When interstitial H in amorphous In-W-O with an In/W atomic ratio of 14/1 (simulation cell of 156 atoms, sample ID 6) is calculated with DD-PBE0 + transition-state theory with r2SCAN prefactors (remark: a learned potential made the glass; the activation energy is too high, to judge by measurements on In-Ga-Zn oxides), the lg(D / cm² s⁻¹) at 100 °C for q = +1 is -20.9, the lg(D / cm² s⁻¹) at 200 °C for q = +1 is -16.8, the lg(D / cm² s⁻¹) at 300 °C for q = +1 is -14.2 and the lg(D / cm² s⁻¹) at 400 °C for q = +1 is -12.3.